Calculated properties

With LAK on r2SCAN geometries, we obtain for an O atom (bonded to 3 Ga at 1.85 to 1.87 Å) in amorphous oxide with a metal composition of In:Ga:Zn = 1:4:1 (defect-free, quenched sample 3) (remark: such values missed their lab check; a learned potential made the glass) a ¹⁷O quadrupolar coupling constant C_Q of 4.81 MHz.
With harmonic transition-state theory on r2SCAN+rVV10//rev-vdW-DF2, we obtain for the reaction Ru(acac)2(CO)2* → Ru(acac)2(CO)* + CO* on Ru(0001) precovered with 5.7 CO per nm² (1.59 nm² cell, acac: acetylacetonate) (remark: the same calculation in rev-vdW-DF2 missed its lab check on clean surfaces' barriers; may be too fast, as any rise to the separated fragments isn't counted) a log10 of the forward rate coefficient in s⁻¹ at 200 °C of 10.4, a log10 of the forward rate coefficient in s⁻¹ at 300 °C of 11.0 and a log10 of the forward rate coefficient in s⁻¹ at 400 °C of 11.3.
With DFT-PBEsol, we obtain for the band of the bend of CH bonded to two C and Hf (mixed with the C-C stretch of CH bonded to two C and Hf; the 2nd highest in wavenumber of 4 such; 6 modes per cell) at the reacting site after the step O-H* + Hf(MeCp)2Me(OMe) → O-Hf(MeCp)2Me* + MeOH on (101)-oriented alpha-cristobalite SiO2 with 4.9 Q3 Si-OH surface sites per nm² (1.6 nm² cell) (remark: not checked against measurements; the product may have lower forms) an IR intensity per cell from the dynamic dipole normal to the surface of 25 km/mol.
With r2SCAN+rVV10, we obtain for one CH4 molecule in GeS2 with an amorphous structure (at one cell's lowest site, centred 3.13 Å from the nearest atom of the undisturbed glass, closest contact H to S 2.91 Å, at rest) (remark: a learned potential made the glass) a guest harm. vib. freq. (13th highest, glass fixed) of 120 cm^-1, a guest harm. vib. freq. (14th highest, glass fixed) of 110 cm^-1 and a guest harm. vib. freq. (15th highest, glass fixed) of 100 cm^-1.
Calculations on gaseous NbF4(OiPr) (name: tetrafluoro(isopropoxo)niobium) with G0W0@ωB97X-D3(BJ)//ωB97X-D3(BJ) (remark: not checked against measurements) yield a vertical ionization energy from occupied level 1 (counted from the HOMO, degenerate levels as one) of 12.3 eV, a vertical ionization energy from occupied level 2 (counted from the HOMO, degenerate levels as one) of 13.9 eV, a vertical ionization energy from occupied level 3 (counted from the HOMO, degenerate levels as one) of 13.9 eV, a vertical ionization energy from occupied level 4 (counted from the HOMO, degenerate levels as one) of 14.1 eV, a vertical ionization energy from occupied level 5 (counted from the HOMO, degenerate levels as one) of 14.5 eV and a vertical ionization energy from occupied level 6 (counted from the HOMO, degenerate levels as one) of 14.5 eV.
Calculations on the Ge dangling bond backed by Si_2Ge, with added O, in the interface region of SiO2 on a strain-relaxed Si0.5Ge0.5(001) substrate (0.9 Å into the Si0.5Ge0.5 from interface 1) with hybrid DFT (HSE06) (remark: one site in one model; shallow levels aren't counted; a lower structure may be missing; the passivant also bonds to other atoms; its rebonding leaves an atom further out short of a bond) yield a stable charge state at the VBM of Si0.5Ge0.5 of 1 e and a charge state with the lowest formation energy for EF at the CBM of Si0.5Ge0.5 of -1 e.
With DFT-PBEsol, we obtain for the (0001) twin boundary in WC-type TaN (pulled along its normal at 0 K with the lateral lattice held, 16-site bicrystal 2.9 Å across at its narrowest with boundaries 11 Å apart) (remark: not checked against measurements) a σ_ideal/σ_ideal,bulk − 1, bulk pulled the same way in its primitive cell of -24.3 %.
Calculations on an O atom (bonded to 4 In; 3.78 Å from the defect) at interstitial H (charge -1; as a hydroxyl; nearest metals In at 2.5 Å, In at 2.6 Å, In at 2.7 Å, In at 2.9 Å and In at 3.0 Å) in glassy In2O3 with HSE06 on r2SCAN geometries (remark: such values missed their lab check; a learned potential made the glass; it may ionize in a larger cell; metals trap two of the electrons, and in HSE06 such forms are almost never as stable as charge +1) yield a ¹⁷O quadrupolar coupling constant C_Q of 2.45 MHz.
With LAK on r2SCAN geometries, we obtain for an O atom (bonded to 3 In; 2.05 Å from the defect) at an O vacancy holding two H (charge +2; as one H on metal and a hydroxyl; the missing O was bonded to 2 In and 2 Ga; nearest metals Ga at 1.8 Å, In at 2.4 Å, Ga at 2.4 Å, In at 2.4 Å and Ga at 3.4 Å) in amorphous ternary oxide containing indium and gallium in a mole ratio of 3 to 1 (remark: such values missed their lab check; a learned potential made the glass) a ¹⁷O quadrupolar coupling constant C_Q of 2.65 MHz.
With PBEsol ΔSCF on r2SCAN+rVV10 geometries, we obtain for an Al atom (in C4H10AlO; bonded to O and C, and to 3 O of the surface) of the adsorbed product of the step O-H* + AlMe2(OiPr) → O-AlMe(OiPr)* + CH4 on hydroxylated α-Al2O3 (0001) facet with bridge-bonded OH at a surface concentration of 15.3/nm² (coverage 0.73 per nm²) (remark: not checked against measurements; the product may have lower forms) an Al 2p3/2 core-level shift relative to Al bonded to O and 2 C in gas-phase AlMe2(OiPr) of -2.00 eV.
With r2SCAN on HSE06 geometries, we obtain for the vacancy-nitrogen pair (V_Mg–N_O) in magnesium oxide (MgO) (charge +1, spin 1, about Cs symmetry, nucleus: O with 5 Mg at 2.00 to 2.07 Å, 2.97 Å from the atom with the most spin) a ¹⁷O quadrupole coupling constant of 0.92 MHz and a Voronoi spin population of the atom of 0.017 electrons.
With TASK, we obtain for C on Si's site near the interface of nitrided SiO2 on 4H-SiC(11-20) (2.3 Å into the 4H-SiC from interface 1, at a site bonded to 3 C + 1 N) (remark: one site in one model; one charge is only metastable; the same calculation in HSE06 missed its lab check) a Fermi level above the 4H-SiC VBM at which charge states +1 and 0 have equal formation energy of -0.50 eV and a Fermi level above the 4H-SiC VBM at which charge states -1 and -2 have equal formation energy of 3.07 eV.
Calculations on the aqueous cleavage of the Si-O bond of Si(OH)3-OAl(OH)3⁻ (a cluster model of a silicate of Al) by HF with H3O⁺ (3 further explicit waters, etchant at 1 mol/L, its parts already together, associative path) with PBE0-D3(BJ)/SMD//B3LYP-D4 (remark: this method missed its lab check; includes the metal's uptake of water; the metal may hold too few waters; forms with a further bridge, which can be much lower, were left out) yield a ΔGRC relative to isolated reactants (T = 25 °C) of -37.6 kJ/mol, a ΔG_TS1 relative to the sum of the isolated reactants (Si–F bond making, T = 25 °C) of 10.2 kJ/mol, a free energy of intermediate 1 (adduct) at 25 °C with respect to the separated reactants of 3.0 kJ/mol and a Gibbs free energy change from the isolated reactants to the second transition state (involving 2 H transfers) at 25 °C of -7.3 kJ/mol.
Calculations on gaseous CoBr(CO)2 (name: bromodicarbonylcobalt) with G0W0@ωB97X-D3(BJ)//ωB97X-D3(BJ) (remark: not checked against measurements) yield a vertical ionization energy from occupied level 13 (counted from the HOMO, degenerate levels as one) of 15.8 eV, a vertical ionization energy from occupied level 14 (counted from the HOMO, degenerate levels as one) of 16.2 eV, a vertical ionization energy from occupied level 15 (counted from the HOMO, degenerate levels as one) of 17.2 eV, a vertical ionization energy from occupied level 16 (counted from the HOMO, degenerate levels as one) of 17.3 eV, a vertical ionization energy from occupied level 17 (counted from the HOMO, degenerate levels as one) of 20.2 eV and a vertical ionization energy from occupied level 18 (counted from the HOMO, degenerate levels as one) of 22.5 eV.
Calculations on MoF5 adsorbed on Si-terminated tetragonal MoSi2(112) precovered with 6.5 CH3 per nm² (1.24 nm² cell) with rev-vdW-DF2 (remark: the surface itself rearranges; the layer rearranges into a higher form than its reference, and a lower one may exist; the layer has a lower arrangement that the search missed; may include a further rebuilding of the surface) yield a net Bader charge of the adsorbate of -1.95 e, an adsorption-induced work function shift Δφ of 0.55 eV and a wavenumber of the stiffest harmonic adsorbate mode of 599 cm^-1.
Calculations on a Si atom (bonded to 3 C and Cl) of intact adsorbed SiMe3Cl on HfO2(001) (monoclinic, clean surface) (coverage 0.95 per nm²) with r2SCAN+rVV10 (remark: the surface is metastable, as it has a lower form; at best metastable, as a reacted form is lower; a bond of the surface opens) yield a min. Si-C bond distance of 1.84 Å, a maximum Si–C bond length of 1.85 Å, a Si-Cl bond distance of 2.19 Å and a height h above the top non-H atom of the adsorbate-free slab of 2.8 Å.
With LAK with a full core hole on r2SCAN geometries, we obtain for an O atom (neighbours Ga at 1.84 Å (which has 4 O), Zn at 2.03 Å (4 O), In at 2.17 Å (6 O), In at 2.20 Å (6 O)) in amorphous oxide with a metal composition of In:Ga:Zn = 2:1:3 (defect-free, quenched sample 3, 1 eV broadening, energy scale calibrated to ZnO's measured peak) (remark: not checked against measurements; a learned potential made the glass) an O K-edge σ_abs at peak 1 of 4 of 1.03 Mb, an O K-edge XANES peak height (absolute cross section, 2nd of 4 peaks) of 0.97 Mb, an O K-edge absorption cross section at the 3rd of 4 peaks of 0.70 Mb and a cross section at the 4th of 4 maxima in the O K-edge XANES of 0.38 Mb.
Calculations on a vacancy on the silicon sublattice adjacent to a substitutional vanadium impurity at the silicon site in 4H-silicon carbide (4H polytype, charge -1, spin 1, on the hexagonal site of Si and the quasi-cubic site of Si, about Cs symmetry, nucleus: C with 1 V at 1.77 Å and 2 Si at 1.84 Å, 3.41 Å from the atom with the most spin) with DD-PBE0 on HSE06 geometries yield a carbon-13 contact hyperfine coupling of 3.00 MHz, a b(¹³C) (where A∥ = a + 2b) of 2.29 MHz and a Voronoi spin population of the atom of 0.050 electrons.
With r2SCAN+rVV10, we obtain for the removal of one surface atom as AlCl3(g) on Cl/AlN(10-10) with 6.5 Cl atoms nm⁻² adsorbed on the originally clean surface (0.93 nm² cell) (remark: not checked against measurements; a rebuilt layer, which a real surface needn't reach; an upper bound) an energy of removal at the most favourable site found, using surface ligands where any are needed of 6.48 eV.
With B2GP-PLYP-D3(BJ)//ωB97X-D3(BJ), we obtain for the gas-phase dissociative ionization e⁻ + Hf(OMe)4(PMe3) → Hf(OMe)4 + PMe3⁺ + 2 e⁻ (remark: not checked against measurements) a reaction threshold energy from thermochemistry at 0 K of 8.27 eV.
With HSE06 on r2SCAN geometries, we obtain for the recoil ejection of NH3 from the surface of GaN(0001), with NH2 on three in four of the top Ga atoms and NH3 on the rest (kick along the outward normal to the group NH3 as a whole, which has 1 N-Ga bond to the surface and whose N lies 0.55 Å below the highest atom, 1.05 nm² cell at 0 K) (remark: not checked against measurements) a single-point removal energy of neutral NH3 with no geometry optimization of 2.19 eV.
With binary-encounter-Bethe (BEB) theory on G0W0 levels//ωB97X-D3(BJ), we obtain for gaseous ZnH(SMe) (name: hydrido(methanethiolato)zinc) (remark: this method missed its lab check) a total electron-impact ionization cross section at the peak of 10.8 Å².
Calculations on an O atom (neighbours Ga at 1.85 Å (which has 4 O), Zn at 2.00 Å (3 O), In at 2.05 Å (5 O), Zn at 2.42 Å (6 O); 2.78 Å from the defect) at an O vacancy (charge 0; the missing O was bonded to 1 In and 2 Zn; nearest metals Zn at 1.7 Å, Zn at 1.8 Å, In at 1.8 Å, In at 3.2 Å and Ga at 3.5 Å) in amorphous oxide with a metal composition of In:Ga:Zn = 3:1:2 (1 eV broadening, energy scale calibrated to ZnO's measured peak) with r2SCAN with half a core hole (remark: such values missed their lab check; a learned potential made the glass) yield a photon energy at which the O K-edge absorption cross section first reaches 0.25 Mb of 531.78 eV, a spectral centroid Ec of the oxygen K-edge absorption in the range 528 to 548 eV of 538.80 eV, a location of the 1st of 2 maxima in the O K-edge absorption cross-section of 535.3 eV and an O K-edge absorption peak energy (2nd of 2 peaks) of 540.8 eV.
Calculations on Sc on Cd's site in wurtzite CdSe [P63mc] with r2SCAN+rVV10 with HSE06 band edges + a hydrogenic model with r2SCAN's band mass (remark: spin-orbit coupling matters here, and is left out; less sure for a partly filled d or f shell; this method missed its lab check) yield an ε(0/+) − Ev of 1.57 eV and an Ec − ε(0/+) of 0.02 eV.
Calculations on a metal with a share of the trapped electrons at an O vacancy holding one H (charge -1; with two electrons trapped on metals) in amorphous oxide with a metal composition of In:Ga:Zn = 5:1:6 with LAK ΔSCF on r2SCAN geometries (remark: not checked against measurements; a learned potential made the glass; without the cell's charged background, about 0.2 eV higher per unit of positive charge; most sites may ionize in a larger cell; some sites aren't minima in HSE06; some sites include a lasting rearrangement of the glass; most sites are probably less stable than at charge +1) yield an In 3d core-level shift (CLS) averaged over 29 In sites and referenced to the mean In binding energy in the defect-free film of -0.38 eV, an In 3d binding energy minus its mean value in the defect-free film (minimum over 29 In sites) of -1.02 eV, an In 3d BE shift vs. the defect-free film's In mean (highest of 29 sites occupied by In) of 0.19 eV, an average In 3d chemical shift for indium bonded to 3 O (10 sites, relative to the mean indium binding energy in the defect-free film) of -0.32 eV, an In 3d XPS binding energy shift from the indium average of the defect-free film, mean of the 5 sites coordinated to 3 O and 1 H of -0.44 eV and an average In 3d chemical shift for indium bonded to 4 O (11 sites, relative to the mean indium binding energy in the defect-free film) of -0.40 eV.
With DFT-PBEsol, we obtain for the band of the antisymmetric C-H stretch of CH3 bonded to N (the lower in wavenumber of 2 such; 2 modes per cell) at the reacting site before the step O-H* + O-SiMe2(NMe2)* → (O)2SiMe2* + HNMe2 (earlier: SiMe2(NMe2)2 binds at O-H and loses NMe2 as HNMe2) on a-InGaZnO4 with 6.9 surface OH sites per nm² (1.2 nm² cell) (remark: such values missed their lab check in r2SCAN+rVV10; one small patch, and a learned potential made the glass) a harmonic vibrational frequency (intensity-weighted average) of 2962 cm^-1.
Calculations on an O vacancy near the interface of ZrO2/SiO2 on the Si(001) substrate (1.0 Å into the amorphous ZrO2 from interface 3, the second interface of SiO2 with ZrO2, at a site bonded to 1 Si + 2 Zr) with DFT (r2SCAN) (remark: one site in one model; shallow levels aren't counted) yield a stable charge q for EV ≤ EF ≤ EC of Si of 0.00 e.
With ωB97M-V//ωB97X-D3(BJ), we obtain for the reactant complex of the gas-phase addition W((CH3)3CN)2(N(CH3)2)2 + CH3OH → W((CH3)3CNH)((CH3)3CN)(N(CH3)2)2(CH3O) (singlet) (remark: not checked against measurements) a H_rel (298 K, separated reactants as zero) of -27.7 kJ/mol.
Calculations on RP Ca5Sn4O13 (stress-free, space group Cmc21, the ideal Ruddlesden-Popper cell's axes a ≤ b, single domain at 0 K and fixed strain) with DFT-PBEsol (remark: not checked against measurements) yield a secant permittivity along c between ±1 MV/cm of 18.5, an induced polarization along c at 1 MV/cm of 1.55 μC/cm2 and a c-axis energy storage density (ESD) at 1 MV/cm of 0.77 J/cm³.
With r2SCAN+rVV10, we obtain for the polar Pca2₁ phase of Hf0.25Zr0.75O2 with 6.25 cat.% Ti (stress-free, one quasi-random Zr23Hf7Ti2O64 cell) a volume per cation of 33.43 Å³ and an average anion off-centring along the polar direction, relative to the fluorite sites of 0.281 Å.
With DFT (r2SCAN), we obtain for a freestanding 1.1 nm thick membrane with (0001) surface orientation, made of niobium disilicide (NbSi2) [No. 180] (5 atomic layers) a DOS at EF of 0.892 states/(eV atom).
Calculations on the vacancy-phosphorus pair (V_Si–P_Si) in zirconium silicate (ZrSiO4) [No. 141] (charge 0, Cs symmetry, local vibrational mode: the highest of 2, mainly a stretch of O-O) with HSE06 at r2SCAN's lattice (remark: its lab check passed, but had no case like this) yield a mode frequency (harmonic) of 1331 cm^-1.